Calculated properties

TaAsTe in Immm; PET-OMAD-S (machine-learned potential); Voigt–Reuss–Hill shear modulus 51.90 GPa; Young's modulus E in the Hill approximation 132.5 GPa; VRH Poisson's ratio 0.276; polycrystalline longitudinal sound velocity 4.031 km/s; speed of sound (shear waves, polycrystal) 2.241 km/s; Debye temperature from elastic constants 271.3 K
Co4Pd in P-3m1; PET-OMat-S (machine-learned potential); Voigt–Reuss–Hill shear modulus 84.18 GPa; Young's modulus E in the Hill approximation 218.2 GPa; single-crystal elastic constant C11 306.6 GPa; single-crystal elastic constant C12 132.6 GPa; single-crystal elastic constant C13 101.1 GPa; single-crystal elastic constant C33 321.4 GPa
Mg2GeO4 in P-3m1; PBEsol0; Voigt–Reuss–Hill shear modulus 69.35 GPa; Young's modulus E in the Hill approximation 175.2 GPa; single-crystal elastic constant C11 186.1 GPa; single-crystal elastic constant C12 78.12 GPa; single-crystal elastic constant C13 65.87 GPa; single-crystal elastic constant C33 353.5 GPa; vs measured: Mg2GeO4 (spinel, Fd-3m): shear modulus 110 GPa (single crystal, 298 K)
YCu2Zn in Pnma; MACE-MPA-0 (machine-learned potential); Voigt–Reuss–Hill shear modulus 30.58 GPa; Young's modulus E in the Hill approximation 81.37 GPa; VRH Poisson's ratio 0.330; polycrystalline longitudinal sound velocity 4.218 km/s; speed of sound (shear waves, polycrystal) 2.123 km/s; Debye temperature from elastic constants 274.5 K
Hf2ZrVMn2Si4 in Cm; PET-OMat-S (machine-learned potential); Voigt–Reuss–Hill shear modulus 88.71 GPa; Young's modulus E in the Hill approximation 224.6 GPa; highest Γ-point phonon frequency of the simulation cell 480.9 cm^-1; ΔH_mix relative to HfZrMnSi2 (C2/m) and HfVMnSi2 (C2/m) 13.93 meV atom⁻¹; VRH Poisson's ratio 0.266; polycrystalline longitudinal sound velocity 5.976 km/s
Ga2Te4S in C2/m; rev-vdW-DF2; Voigt–Reuss–Hill shear modulus 14.49 GPa; Young's modulus E in the Hill approximation 35.75 GPa; highest Γ-point phonon frequency of the simulation cell 242.6 cm^-1; VRH Poisson's ratio 0.234
V2IrTe6 in C2/m; MACE-MPA-0 (machine-learned potential); Voigt–Reuss–Hill shear modulus 25.47 GPa; Young's modulus E in the Hill approximation 66.65 GPa; VRH Poisson's ratio 0.308; polycrystalline longitudinal sound velocity 3.453 km/s; speed of sound (shear waves, polycrystal) 1.818 km/s; Debye temperature from elastic constants 205.9 K
Hf2TeSe7 in Pm; PET-OMAD-S (machine-learned potential); Voigt–Reuss–Hill shear modulus 33.67 GPa; Young's modulus E in the Hill approximation 79.55 GPa; highest Γ-point phonon frequency of the simulation cell 218.7 cm^-1; ΔH_mix relative to HfTe4 (P4/mcc) and HfSe4 (P4/mcc) 0.054 meV atom⁻¹; VRH Poisson's ratio 0.181; polycrystalline longitudinal sound velocity 3.506 km/s
YAu8Al2 in C2/m; PET-OMAD-S (machine-learned potential); Voigt–Reuss–Hill shear modulus 21.48 GPa; Young's modulus E in the Hill approximation 60.71 GPa; VRH Poisson's ratio 0.413; polycrystalline longitudinal sound velocity 3.140 km/s; speed of sound (shear waves, polycrystal) 1.208 km/s; Debye temperature from elastic constants 156.7 K
AuTe2Cl in P1; r²SCAN+D3(BJ); Voigt–Reuss–Hill shear modulus 13.82 GPa; Young's modulus E in the Hill approximation 36.95 GPa; VRH Poisson's ratio 0.336
HfNi2As2 in P-3m1; MACE-MPA-0 (machine-learned potential); Voigt–Reuss–Hill shear modulus 28.50 GPa; Young's modulus E in the Hill approximation 80.02 GPa; single-crystal elastic constant C11 224.1 GPa; single-crystal elastic constant C12 111.4 GPa; single-crystal elastic constant C13 97.14 GPa; single-crystal elastic constant C33 195.8 GPa
CuHg2BS4 in I-4; PBEsol; Voigt–Reuss–Hill shear modulus 29.68 GPa; Young's modulus E in the Hill approximation 79.70 GPa; single-crystal elastic constant C11 115.5 GPa; single-crystal elastic constant C12 73.76 GPa; single-crystal elastic constant C13 71.11 GPa
AlInGaTe3 in C2/m; PET-OMat-S (machine-learned potential); Voigt–Reuss–Hill shear modulus 21.06 GPa; Young's modulus E in the Hill approximation 52.46 GPa; highest Γ-point phonon frequency of the simulation cell 240.1 cm^-1; VRH Poisson's ratio 0.245; polycrystalline longitudinal sound velocity 3.250 km/s; speed of sound (shear waves, polycrystal) 1.887 km/s
Pt3Ni5 in Cmmm; EAM (force field); Voigt–Reuss–Hill shear modulus 58.81 GPa; Young's modulus E in the Hill approximation 161.2 GPa; VRH Poisson's ratio 0.370; polycrystalline longitudinal sound velocity 4.331 km/s; speed of sound (shear waves, polycrystal) 1.967 km/s; Debye temperature from elastic constants 288.4 K
La4PSe3 in I4/mmm; SevenNet-l3i5 (machine-learned potential); Voigt–Reuss–Hill shear modulus 31.02 GPa; Young's modulus E in the Hill approximation 80.82 GPa; single-crystal elastic constant C11 166.5 GPa; single-crystal elastic constant C12 21.75 GPa; single-crystal elastic constant C13 19.63 GPa; single-crystal elastic constant C33 159.4 GPa
SnGeSe4 in C2/c; MACE-MPA-0+D3(BJ) (machine-learned potential); Voigt–Reuss–Hill shear modulus 15.61 GPa; Young's modulus E in the Hill approximation 39.41 GPa; VRH Poisson's ratio 0.263
Ti4Ru5Ge in P4/mmm; SevenNet-l3i5 (machine-learned potential); Voigt–Reuss–Hill shear modulus 65.75 GPa; Young's modulus E in the Hill approximation 181.7 GPa; single-crystal elastic constant C11 342.4 GPa; single-crystal elastic constant C12 210.9 GPa; single-crystal elastic constant C13 204.6 GPa; single-crystal elastic constant C33 373.7 GPa
Hg2ZnSeTe2 in Cm; Stillinger-Weber (force field); Voigt–Reuss–Hill shear modulus 18.07 GPa; Young's modulus E in the Hill approximation 48.39 GPa; VRH Poisson's ratio 0.339; polycrystalline longitudinal sound velocity 3.162 km/s; speed of sound (shear waves, polycrystal) 1.561 km/s; Debye temperature from elastic constants 168.2 K
W4Se5Te3 in P3m1; MACE-MPA-0+D3(BJ) (machine-learned potential); Voigt–Reuss–Hill shear modulus 30.82 GPa; Young's modulus E in the Hill approximation 78.13 GPa; single-crystal elastic constant C11 150.6 GPa; single-crystal elastic constant C12 30.15 GPa; single-crystal elastic constant C13 22.18 GPa; single-crystal elastic constant C33 79.18 GPa
CdHg2S3 in Cc; PBEsol; Voigt–Reuss–Hill shear modulus 16.21 GPa; Young's modulus E in the Hill approximation 44.64 GPa; VRH Poisson's ratio 0.377; polycrystalline longitudinal sound velocity 3.499 km/s; speed of sound (shear waves, polycrystal) 1.554 km/s; Debye temperature from elastic constants 178.2 K
Zr4Ag3 in I4/mmm; PET-MAD-S 1.6 (machine-learned potential); Voigt–Reuss–Hill shear modulus 39.56 GPa; Young's modulus E in the Hill approximation 104.4 GPa; single-crystal elastic constant C11 129.3 GPa; single-crystal elastic constant C12 85.06 GPa; single-crystal elastic constant C13 82.45 GPa; single-crystal elastic constant C33 113.1 GPa
GaBiO4 in Cmmm; MACE-MPA-0 (machine-learned potential); Voigt–Reuss–Hill shear modulus 66.39 GPa; Young's modulus E in the Hill approximation 173.6 GPa; VRH Poisson's ratio 0.307; polycrystalline longitudinal sound velocity 5.594 km/s; speed of sound (shear waves, polycrystal) 2.950 km/s; Debye temperature from elastic constants 423.9 K
CoPTe in Pbca; PBEsol; Voigt–Reuss–Hill shear modulus 98.74 GPa; Young's modulus E in the Hill approximation 238.5 GPa; highest Γ-point phonon frequency of the simulation cell 424.5 cm^-1; VRH Poisson's ratio 0.208; polycrystalline longitudinal sound velocity 6.022 km/s; speed of sound (shear waves, polycrystal) 3.658 km/s
Ca2Fe3RuSi2P2 in C2; PET-OMat-S (machine-learned potential); Voigt–Reuss–Hill shear modulus 78.41 GPa; Young's modulus E in the Hill approximation 188.1 GPa; highest Γ-point phonon frequency of the simulation cell 423.7 cm^-1; ΔH_mix relative to CaFe2SiP (I4mm) and CaRu2SiP (I4mm) 13.03 meV atom⁻¹; VRH Poisson's ratio 0.199; polycrystalline longitudinal sound velocity 6.405 km/s